With transition-state theory on optB88-vdW//r2SCAN+rVV10, we obtain for the reaction HfCp(NMe2)3 → Hf(C5H5)(NMe2)2* + NMe2* (HfCp(NMe2)3 = (cyclopentadienyl)tris(dimethylamido)hafnium) at a full inhibitor layer of aniline (bound by aniline → C6H6N* + ½ H2; 2.7 per nm²) on bare W(110) slab (lateral cell area 1.48 nm², under 10 Pa of gas) (remark: not checked against measurements; a structure isn't fully relaxed; from a constrained structure, not a true saddle; the final products' energy is unknown; with estimated vibrations) a lg(r_net / s⁻¹) per site, competing pathways excluded, T = 150 °C of -37.9, a lg(r_net / s⁻¹) per site, competing pathways excluded, T = 250 °C of -32.0 and a lg(r_net / s⁻¹) per site, competing pathways excluded, T = 350 °C of -28.0.
With transition-state theory on optB88-vdW//r2SCAN+rVV10, we obtain for the reaction BuSH → SBu* + H* (by S-H scission, with the H going to the surface's N; BuSH = butanethiol) on bare TaN(100) (cubic, distorted) (lateral cell area 1.54 nm², under 10 Pa of gas) (remark: r2SCAN+rVV10 missed its lab check on sticking probabilities; a structure isn't fully relaxed; its electronic state is in doubt; the ideal slab's distortion is peculiar to this cell; the product can fall back, so it assumes a further step that takes 1 s; with estimated vibrations) a lg(r_net / s⁻¹) per site, competing pathways excluded, T = 150 °C of -0.5, a lg(r_net / s⁻¹) per site, competing pathways excluded, T = 250 °C of -2.1, a lg(r_net / s⁻¹) per site, competing pathways excluded, T = 350 °C of -4.0 and a lg(r_net / s⁻¹) per site, competing pathways excluded, T = 450 °C of -5.4.
With HSE06-D3(BJ)//r2SCAN+rVV10, we obtain for the reaction Ru(EtCp)2 → C14H17Ru* + H* (by C-H scission; Ru(EtCp)2 = bis(ethylcyclopentadienyl)ruthenium) at a full inhibitor layer of ethanol (bound by EtOH + OH* → C2H5O* + H2O; 3.4 per nm²), less one molecule per cell, on amorphous MoO3 surface bearing 4.1 OH groups per square nanometer, a model of the native oxide on Mo metal (1.46 nm² periodic slab model) (remark: not checked against measurements; from a constrained structure, not a true saddle; its electronic state is in doubt; one patch of a glass that a learned potential made; the adsorbed precursor is ionized, so this holds only at about one per cell) an activation barrier relative to the adsorbed state of 1.41 eV.
With HSE06-D3(BJ)//r2SCAN+rVV10, we obtain for tetraisopropoxohafnium adsorbed on a full inhibitor layer of aniline (bound by aniline + OH* → C6H6N* + H2O; 4.2 per nm²) on amorphous HfO2 with 6.7 OH/nm² (1.19 nm² periodic slab model) (remark: not checked against measurements; crowded by its periodic images; one patch of a glass that a learned potential made) a molecular ΔE_ads (negative for binding) of -1.05 eV.
With transition-state theory on optB88-vdW//r2SCAN+rVV10, we obtain for the reaction MoO2(acac)2 → C10H13MoO6* + H* (by C-H scission, on the surface's metal atoms; MoO2(acac)2 = bis(acetylacetonato)dioxomolybdenum) at a full inhibitor layer of aniline (bound by aniline → C6H6N* + ½ H2; 4.5 per nm²) on bare TiN(100) (1.78 nm² cell, gas at 10 Pa) (remark: not checked against measurements; from a constrained structure, not a true saddle; its electronic state is in doubt; the final products' energy is unknown; with estimated vibrations) a lg(r_net / s⁻¹) per site, competing pathways excluded, T = 150 °C of -35.8, a lg(r_net / s⁻¹) per site, competing pathways excluded, T = 250 °C of -30.1 and a lg(r_net / s⁻¹) per site, competing pathways excluded, T = 350 °C of -26.1.
Calculations on the reaction [C4H9S]* + Hf(NMe2)4 → NMe2* + [C4H9S]Hf(NMe2)3 (Hf(NMe2)4 = tetrakis(dimethylamido)hafnium) at a full inhibitor layer of butanethiol (bound by BuSH → C4H9S* + H*; 3.6 per nm²) on clean CoSi2(111) surface with Si-Co-Si trilayer termination (1.10 nm² periodic slab model) with r2SCAN+rVV10 (remark: not checked against measurements; a higher saddle may lie on the way; from a constrained structure, not a true saddle; the true top may be higher) yield a transition-state level, with the zero of energy at the separated reactants of 2.65 eV and an activation barrier relative to the adsorbed state of 3.50 eV.
Calculations on bis(ethylcyclopentadienyl)ruthenium adsorbed on a full inhibitor layer of (dimethylamino)trimethylsilane (bound by SiMe3(NMe2) → SiMe3(NMe2)*; 0.9 per nm²) on amorphous Al2O3 with a surface F density of 7.2 nm⁻² (1.11 nm² periodic slab model) with transition-state theory on optB88-vdW//r2SCAN+rVV10 (remark: not checked against measurements; crowded by its periodic images; one patch of a glass that a learned potential made; the slab has a lower form; with estimated vibrations) yield an activation energy for molecular desorption from the Arrhenius equation at 250 °C of 1.31 eV, a common logarithm of k_des in s⁻¹ for the molecularly adsorbed species leaving intact at 150 °C of 2.6, a common logarithm of k_des in s⁻¹ for the molecularly adsorbed species leaving intact at 250 °C of 5.6 and a common logarithm of k_des in s⁻¹ for the molecularly adsorbed species leaving intact at 350 °C of 7.6.
With transition-state theory on optB88-vdW//r2SCAN+rVV10, we obtain for the reaction Ru(EtCp)* + H2 → RuH* + EtCpH on Si(100)-(2×1), with one H on each dimer atom, carrying the product of Si-H* + Ru(EtCp)(dmpd) → Si-Ru(EtCp)* + Hdmpd (1.18 nm² cell, gas at 10 Pa) (remark: not checked against measurements; other bonds change too; the product can fall back, so it assumes a further step that takes 1 s; the reference surface relaxed to a lower form; the saddle may be that of another motion) a lg(r_net / s⁻¹) per site, competing pathways excluded, T = 150 °C of -4.0, a lg(r_net / s⁻¹) per site, competing pathways excluded, T = 250 °C of -3.3, a lg(r_net / s⁻¹) per site, competing pathways excluded, T = 350 °C of -3.0 and a lg(r_net / s⁻¹) per site, competing pathways excluded, T = 450 °C of -1.5.
With transition-state theory on r2SCAN+rVV10, we obtain for the reaction RuO4 → RuO3* + O* at a full inhibitor layer of butanoic acid (bound by nPrCOOH → C4H7O2* + ½ H2; 6.3 per nm²) on bare Ru(0001) slab (lateral cell area 1.57 nm², under 10 Pa of gas) (remark: not checked against measurements; from a constrained structure, not a true saddle; the adsorbed precursor is ionized, so this holds only at about one per cell; the inhibitors move aside, over an unknown barrier; the rate leaves out the wait in a deeper state, so may be far too fast; the top may be a constrained point on the way into the layer; with estimated vibrations) a log10 of the prefactor of the reaction from the adsorbed state in s⁻¹ at 250 °C of 12.1 and a log10[k(250 °C)/s⁻¹] for the adsorbed precursor state reacting of -12.9.
Calculations on the reaction Mo(CO)6 → Mo(CO)5* + CO* at a full inhibitor layer of N,N-dimethylaniline (bound by PhNMe2 → C8H10N* + ½ H2; 2.0 per nm²), less one molecule per cell, on bare Mo(110) slab (1.54 nm² periodic slab model) with r2SCAN+rVV10 (remark: not checked against measurements; an unconfirmed saddle) yield a transition-state level, with the zero of energy at the separated reactants of -5.32 eV, an activation barrier relative to the adsorbed state of 0.22 eV and a transition-state energy difference between the inhibited and uninhibited surfaces (inhibited − uninhibited, each at its best site) of -0.01 eV.
Calculations on the initial uptake of methoxo(methyl)bis(methylcyclopentadienyl)hafnium with no inhibitor on Si(100)-(2×1), with one NH2 and one H on each dimer, and every NH2 on the same side of the row versus amorphous SiO2 with 4.1 OH per nm² (10 Pa precursor partial pressure) with transition-state theory on optB88-vdW//r2SCAN+rVV10 (no better than guessing on published processes) (remark: r2SCAN+rVV10 missed its lab check on sticking probabilities; first steps on ideal surfaces, not a film's selectivity; one patch of a glass that a learned potential made; the reference surface relaxed to a lower form; the slab has a lower form; this approach missed its lab check on selectivity) yield a log₁₀(r_A/r_B) with A = nitrided Si and B = SiO2 at 150 °C of -9.3, a log₁₀(r_A/r_B) with A = nitrided Si and B = SiO2 at 250 °C of -9.1 and a log₁₀(r_A/r_B) with A = nitrided Si and B = SiO2 at 350 °C of -8.8.
Calculations on the reaction MoO2Cl2 → MoO2Cl* + Cl* at a full inhibitor layer of aniline (bound by aniline → aniline*; 1.3 per nm²), less one molecule per cell, on bare Ir(111) slab (lateral cell area 1.59 nm², under 10 Pa of gas) with transition-state theory on r2SCAN+rVV10 (remark: not checked against measurements; an unconfirmed saddle; with estimated vibrations) yield an Arrhenius E_a of the reaction from the adsorbed state at 400 °C of 0.61 eV, a log10 of the prefactor of the reaction from the adsorbed state in s⁻¹ at 400 °C of 13.2, a log10[k(400 °C)/s⁻¹] for the adsorbed precursor state reacting of 8.7, a log10 of the reverse rate constant in s⁻¹ at 400 °C of 6.5 and a log10 of the gross forward rate per site in s⁻¹ at 400 °C, not corrected for the reverse reaction of 4.2.